Calculated properties

Compound; System; Functional; Remark; Result
α-cristobalite SiO2(101) with 4.9 single silanols per nm²; "band of the Si-O stretch of OH bonded to Si (mixed with the motion of the slab's own bonds; the higher in wavenumber of 2 such; one mode per cell) at the reacting site after the step Hf-O-H* + ZrCl4 → Hf-O-ZrCl3* + HCl (earlier: HfCl4 binds at O-H and loses Cl as HCl, then H2O replaces the grafted group's Cl with OH, releasing HCl (three times)), 1.6 nm² cell"; DFT (PBEsol); the product may have lower forms; average interatomic distance in the bonds that stretch 1.624 Å
W_3 cluster on 1L-MoTe2; unreacted with the surface; DFT (PBEsol); "the same calculation in r2SCAN+rVV10 missed its lab check; the flat form isn't level"; energy of the heaped or upright form less the flat-lying form 0.12 eV
bare Pt(111); reaction pyridine → C5H4N* + H* (by C-H scission), 1.07 nm² cell; rev-vdW-DF2//r²SCAN+rVV10; "not checked against measurements; its electronic state is in doubt"; E(adsorbed products) − E(separated reactants) -1.65 eV
cyclo[CH2CH2CH2CH2CH2]* on Mo(110); -; detailed balance with unit sticking on r²SCAN+rVV10//rev-vdW-DF2; the same calculation in rev-vdW-DF2 missed its lab check on binding energies; "log10 k_des(200 °C) in s⁻¹ 9.0; log10 k_des(300 °C) in s⁻¹ 10.2; log10 k_des(400 °C) in s⁻¹ 11.0"
gaseous Ni(OH); name: hydroxonickel; ωB97X-D3(BJ); -; nickel–oxygen distance 1.765 Å
gas-phase dissociation Ir(acac)(C2H4) → Ir(acac) + C2H4; acac: acetylacetonato; PBE0-D3(BJ)//ωB97X-D3(BJ); not checked against measurements; bond cleavage energy at 0 K 2.59 eV
Li + Pt system (two neutral atoms in free space); lowest electronic state found, unrestricted calculation; scalar-relativistic r²SCAN; -; "⟨S²⟩(R = 0.4 Å) 0.75; ⟨S²⟩(R = 0.45 Å) 0.75; ⟨S²⟩(R = 0.5 Å) 0.75; ⟨S²⟩(R = 0.6 Å) 0.75; ⟨S²⟩(R = 0.7 Å) 0.75; ⟨S²⟩(R = 0.8 Å) 0.75"
aqueous conversion of [VOF4(H2O)]⁻ (distorted octahedral, singlet) to [VOF4]⁻ (square pyramidal, singlet); equation balanced using liquid H2O; LC-ωPBE-D3(BJ)/SMD//B3LYP-D4 with no outer waters; not checked against measurements; change in standard Gibbs free energy at 25 °C -12.1 kJ/mol
CrO3(O2)²⁻ (aq); "tetrahedral, singlet, ligand bound by 1 O; ligand, in any protonation state: peroxide"; ωB97M-V/SMD//B3LYP-D4 with no outer waters; -; "net atomic charge of chromium from intrinsic atomic orbitals 1.39 e; O2 ligand group charge from intrinsic atomic orbital analysis -1.18 e; average oxo ligand charge (IAO) -0.74 e"
InF3(01-12); reaction In(py)2* + 3 F* → In vacancy + InF3(py)2(g) (py = pyridine) at a top In atom (originally bonded to 6 F), cell area 1.17 nm²; HSE06-D3(BJ)//r²SCAN+rVV10; "not checked against measurements; a state may be metastable; crowded by its periodic images"; energy cost of releasing the etch product from the surface into the gas phase 4.18 eV
gas-phase reaction Al(C2H5)F2 → AlHF2 + C2H4; -; PBE0-D3(BJ); -; "magnitude of the imaginary vibrational wavenumber at the saddle point 700 cm⁻¹; C-H bond length in the transition state (breaking bond) 1.725 Å; Al-C bond length in the transition state (breaking bond) 2.086 Å; Al–H distance in the transition state, forming bond 1.662 Å"
β-Si3N4; Nb replacing Si (Nb(Si)), most favourable atomic arrangement for each defect charge; r2SCAN meta-GGA; not checked against measurements; "trace of the relaxation volume tensor for q = -1, EF at the VBM 12.1 Å3; relaxation volume in charge state -1 with the Fermi level at the conduction band minimum 9.8 Å3"